Computed values

r²SCAN+rVV10 run on C13H14O3S2 (space group P21, #4) finished: average C Bader charge = -0.04 e, average H Bader charge = 0.07 e, average O Bader charge = -1.33 e, average S Bader charge = 1.74 e
r²SCAN+U run on Sr2Ca6Mn7FeO24 (space group Amm2) finished: average Sr Bader charge = 1.62 e, average Ca Bader charge = 1.64 e, average Mn Bader charge = 2.03 e, average Fe Bader charge = 1.99 e, average O Bader charge = -1.22 e
r²SCAN run on strontium tin nitride Sr12Sn4N3 (space group P4/mmm, #123) finished: average Sr Bader charge = 1.29 e, average Sn Bader charge = -2.26 e, average N Bader charge = -2.00 e
r²SCAN run on Y-Cu-Al-Sn compound Y3CuAl3Sn2 (space group P-62m, #189) finished: average Y Bader charge = 1.55 e, average Cu Bader charge = -1.58 e, average Al Bader charge = 0.25 e, average Sn Bader charge = -1.91 e
r²SCAN run on zirconium nickel nitride Zr3NiN (space group Cmcm, #63) finished: average Zr Bader charge = 1.33 e, average Ni Bader charge = -2.03 e, average N Bader charge = -1.95 e
r²SCAN run on In3ScLi4Si8O24 (space group P2, #3) finished: average Li Bader charge = 0.91 e, average Sc Bader charge = 2.16 e, average In Bader charge = 2.04 e, average Si Bader charge = 3.34 e, average O Bader charge = -1.61 e
r²SCAN+rVV10 run on C13H10I2N2O (space group C2/c, #15) finished: average C Bader charge = 0.17 e, average H Bader charge = 0.16 e, average O Bader charge = -1.29 e, average N Bader charge = -1.33 e, average I Bader charge = 0.11 e
r²SCAN+U run on lithium plutonium oxide Li6Pu2O7 (space group P-1, #2) finished: average Li Bader charge = 0.89 e, average Pu Bader charge = 2.36 e, average O Bader charge = -1.44 e
r²SCAN run on YZr5Si5O24P (space group C222, #21) finished: average Y Bader charge = 2.31 e, average Zr Bader charge = 2.77 e, average Si Bader charge = 3.32 e, average P Bader charge = 3.89 e, average O Bader charge = -1.53 e
r²SCAN+rVV10 run on AuAgI2Cl2 (space group C2/c, #15) finished: average Ag Bader charge = 0.51 e, average Au Bader charge = 0.46 e, average I Bader charge = -0.06 e, average Cl Bader charge = -0.42 e
r²SCAN+U run on copper titanium fluoride Cu3TiF8 (space group P1, #1) finished: average Cu Bader charge = 1.03 e, average Ti Bader charge = 2.57 e, average F Bader charge = -0.71 e
r²SCAN+rVV10 run on lead tin chloride PbSn2Cl6 (space group P21/c, #14) finished: average Pb Bader charge = 1.35 e, average Sn Bader charge = 1.35 e, average Cl Bader charge = -0.67 e